gaseous AlI3⁺, doublet, cation of: aluminium triiodide by ωB97X-D3(BJ) => shortest center-to-ligand Al-I distance 2.359 Å, longest center-to-ligand Al–I distance 2.470 Å, smallest I–Al–I valence angle 82 deg, largest angle subtended at Al by two I atoms 139 deg